PBEsol predicts that Fe3CoNi2 (C2/m) (-1% uniaxial strain along [001]) has a magnetic moment of 1.78 μB per atom.